First-principles data

Crystal; Space group; Functional; net magnetization after relaxing the spin orientations [T]; Energy of the FM state above the lowest magnetic order (collinear or noncollinear) [meV per magnetic atom]
hexagonal Mn3Ge; #194; DFT (r2SCAN); 0.00; 201